{"compound": "clean molybdenum (110) surface", "system": "reaction [O]* + Mo(CO)6 → [O]Mo(CO)5* + CO at a full inhibitor layer of butanoic acid (bound by nPrCOOH → C4H7O* + O* + ½ H2; 3.9 per nm²), less one molecule per cell,, 1.54 nm² supercell, gas pressure 10 Pa", "method": "transition-state theory on rev-vdW-DF2//r2SCAN+rVV10", "remark": "not checked against measurements; from a constrained structure, not a true saddle; other bonds change too; with estimated vibrations", "log10(r_net / s⁻¹) per site at 150 °C, competing reactions neglected": -6.9, "log10(r_net / s⁻¹) per site at 250 °C, competing reactions neglected": -6.3, "log10(r_net / s⁻¹) per site at 350 °C, competing reactions neglected": -5.8}
{"compound": "amorphous Al2O3 surface with an OH density of 7.2 nm⁻²", "system": "reaction O-H* + RuO4 → O-RuO3(OH)*, 1.11 nm² supercell, gas pressure 10 Pa", "method": "transition-state theory on HSE06-D3(BJ)//r2SCAN+rVV10", "remark": "r2SCAN+rVV10 missed its lab check on sticking probabilities; includes a surface proton's move; one patch of a glass that a learned potential made; other bonds change too; the product can fall back, so it assumes a further step that takes 1 s; the slab has a lower form; with estimated vibrations", "log10(r_net / s⁻¹) per site at 150 °C, competing reactions neglected": -15.4, "log10(r_net / s⁻¹) per site at 250 °C, competing reactions neglected": -15.1, "log10(r_net / s⁻¹) per site at 350 °C, competing reactions neglected": -14.9, "log10(r_net / s⁻¹) per site at 450 °C, competing reactions neglected": -14.7}
{"compound": "amorphous SiO2 with 4.1 OH per nm²", "system": "reaction O-[C2H6ClSi]* + HfCl4 → O-HfCl3* + [C2H6ClSi]Cl at a full inhibitor layer of dichlorodimethylsilane (bound by SiMe2Cl2 + H* → SiC2H6Cl* + HCl; 2.8 per nm²), less one molecule per cell,, 1.45 nm² cell, gas at 10 Pa", "method": "transition-state theory on r2SCAN+rVV10", "remark": "not checked against measurements; one patch of a glass that a learned potential made; the slab has a lower form; with estimated vibrations", "log10(r_net / s⁻¹) per site at 150 °C, competing reactions neglected": -16.0, "log10(r_net / s⁻¹) per site at 250 °C, competing reactions neglected": -13.1, "log10(r_net / s⁻¹) per site at 350 °C, competing reactions neglected": -11.1}
{"compound": "amorphous Si3N4 film surface with NH2 and NH site densities of 4.3 and 4.3 nm⁻², respectively", "system": "reaction N-H* + Hf(MeCp)2Me(OMe) → N-Hf(MeCp)2Me* + MeOH (Hf(MeCp)2Me(OMe) = methoxo(methyl)bis(methylcyclopentadienyl)hafnium) at a full inhibitor layer of acetic acid (bound by AcOH + NH2* → C2H3O2* + NH3; 4.3 per nm²), less one molecule per cell,, 1.16 nm² supercell, gas pressure 10 Pa", "method": "transition-state theory on rev-vdW-DF2//r2SCAN+rVV10", "remark": "not checked against measurements; a spectator ligand has slipped on or left its metal; its edge-sharing tetrahedra may be unusually reactive; one patch of a glass that a learned potential made; the slab has a lower form; with estimated vibrations", "log10(r_net / s⁻¹) per site at 150 °C, competing reactions neglected": -24.1, "log10(r_net / s⁻¹) per site at 250 °C, competing reactions neglected": -20.5, "log10(r_net / s⁻¹) per site at 350 °C, competing reactions neglected": -18.0}
{"compound": "bare Ru(0001)", "system": "reaction CF3C2H4SH → C3H4F3S* + H* (by C-H scission), 1.01 nm² cell, gas at 10 Pa", "method": "transition-state theory on rev-vdW-DF2//r2SCAN+rVV10", "remark": "this method missed its lab check on sticking probabilities; assumes that the H is carried off; with estimated vibrations", "log10(r_net / s⁻¹) per site at 150 °C, competing reactions neglected": 4.3, "log10(r_net / s⁻¹) per site at 250 °C, competing reactions neglected": 4.3, "log10(r_net / s⁻¹) per site at 350 °C, competing reactions neglected": 4.3, "log10(r_net / s⁻¹) per site at 450 °C, competing reactions neglected": 4.2}
{"compound": "bare W(110)", "system": "reaction MoCl5 → MoCl4* + Cl* at a full inhibitor layer of trimethoxy(propyl)silane (bound by Si(nPr)(OMe)3 → SiC5H13O2* + CH2O* + ½ H2; 2.0 per nm²), 1.48 nm² cell, gas at 10 Pa", "method": "transition-state theory on r2SCAN+rVV10", "remark": "not checked against measurements; an unconfirmed saddle; the product can fall back, so it assumes a further step that takes 1 s; the reference layer relaxed to a lower form; with estimated vibrations", "log10(r_net / s⁻¹) per site at 250 °C, competing reactions neglected": -3.0, "log10(r_net / s⁻¹) per site at 400 °C, competing reactions neglected": -2.1, "log10(r_net / s⁻¹) per site at 550 °C, competing reactions neglected": -1.7}
{"compound": "amorphous HfO2 surface with an OH density of 6.7 nm⁻²", "system": "reaction O-[C3H9Si]* + Hf(NMe2)4 → O-Hf(NMe2)3* + [C3H9Si]NMe2 (Hf(NMe2)4 = tetrakis(dimethylamido)hafnium) at a full inhibitor layer of methoxytrimethylsilane (bound by SiMe3(OMe) + H* → SiC3H9* + CH4O; 2.5 per nm²), less one molecule per cell,, 1.19 nm² supercell, gas pressure 10 Pa", "method": "transition-state theory on ωB97M-V//r2SCAN+rVV10", "remark": "not checked against measurements; one patch of a glass that a learned potential made; with estimated vibrations", "log10(r_net / s⁻¹) per site at 150 °C, competing reactions neglected": -11.8, "log10(r_net / s⁻¹) per site at 250 °C, competing reactions neglected": -11.0, "log10(r_net / s⁻¹) per site at 350 °C, competing reactions neglected": -10.5}
{"compound": "bare Cu(111)", "system": "reaction [C4H10O3P]* + Ru(tmm)(CO)3 → [C4H10O3P]Ru(tmm)(CO)2* + CO (Ru(tmm)(CO)3 = tricarbonyl(trimethylenemethane)ruthenium) at a full inhibitor layer of butylphosphonic acid (bound by BuPO3H2 → PC4H10O3* + ½ H2; 5.4 per nm²), less one molecule per cell,, 1.48 nm² cell, gas at 10 Pa", "method": "transition-state theory on optB88-vdW//r2SCAN+rVV10", "remark": "not checked against measurements; from a constrained structure, not a true saddle; the products lie above the transition state; the reference layer relaxed to a lower form; the top may be a constrained point on the way into the layer; with estimated vibrations", "log10(r_net / s⁻¹) per site at 150 °C, competing reactions neglected": -37.0, "log10(r_net / s⁻¹) per site at 250 °C, competing reactions neglected": -29.9, "log10(r_net / s⁻¹) per site at 350 °C, competing reactions neglected": -25.0}
{"compound": "TiN(100) (clean surface)", "system": "reaction [CH3O]* + Ru(PhEt)(Et-chd) → [CH3O]Ru(PhEt)* + Et-chd (Ru(PhEt)(Et-chd) = (1-ethyl-1,4-cyclohexadiene)(ethylbenzene)ruthenium) at a full inhibitor layer of trimethoxy(propyl)silane (bound by Si(nPr)(OMe)3 → SiC5H13O2* + CH3O*; 1.7 per nm²), 1.78 nm² supercell, gas pressure 10 Pa", "method": "transition-state theory on rev-vdW-DF2//r2SCAN+rVV10", "remark": "not checked against measurements; a spectator ligand has slipped on or left its metal; from a constrained structure, not a true saddle; its electronic state is in doubt; the separated products may be too high; with estimated vibrations", "log10(r_net / s⁻¹) per site at 150 °C, competing reactions neglected": -25.3, "log10(r_net / s⁻¹) per site at 250 °C, competing reactions neglected": -20.7, "log10(r_net / s⁻¹) per site at 350 °C, competing reactions neglected": -17.6}